First-principles data

[r²SCAN] CdZnTe2 (001)–ScIn3 interface: γ_int = 0.04 J m-2
[r²SCAN] Pb on InP(110): γ_int = 0.63 J m-2
[r²SCAN] In2AsP (001)–FeB4 interface: γ_int = 2.01 J m-2
[r²SCAN] H-terminated diamond (001)–Sc interface: γ_int = 1.35 J m-2
[r²SCAN] BAs (001)–Hf5Ge3 interface: γ_int = 0.72 J m-2
[r²SCAN] CuAl2 on 4H-SiC(0001): γ_int = 1.45 J m-2
[r²SCAN] H-terminated diamond (110)–NiSb interface: γ_int = -0.28 J m-2
[r²SCAN] ScRh on AlN(0001): γ_int = 1.95 J m-2
[r²SCAN] Si (111)–TiSi2 interface, with interfacial Ge: γ_int = 1.33 J m-2
[r²SCAN] BeTe (110)–TiSi interface: γ_int = 0.95 J m-2
[r²SCAN] diamond (001)–V3Pd interface: γ_int = 3.23 J m-2
[r²SCAN] Ga2AsSb (001)–AuPb2 interface: γ_int = 0.55 J m-2